Computed values

CsKRuI₆ [F-43m], 1/1 SL by DFT (PBEsol) => ΔEf -0.88 eV per atom
A15 Nb₃Ge by PET-OMat-S (machine-learned potential) => ΔEf -0.29 eV per atom
Au₂ZnGeTe₄ [I-4] by optPBE-vdW => ΔEf -0.11 eV per atom
AlSe [I4/mmm] by rSCAN (remark: doubtful: it includes the strain energy of another functional's geometry) => ΔEf -0.64 eV per atom
HfSSe, sheet by rev-vdW-DF2 => ΔEf -1.48 eV per atom
MnVFeSi [Pmm2], 4/4 SL by DFT (PBEsol) (remark: doubtful) => ΔEf -0.32 eV per atom
chalcopyrite CuBSe₂ by SevenNet-0+D3(BJ) (machine-learned potential) => ΔEf -0.14 eV per atom
TaCoMo [Imma], 1 + 1 superlattice by MS-B86bl (remark: doubtful: it includes the strain energy of another functional's geometry) => ΔEf -0.02 eV per atom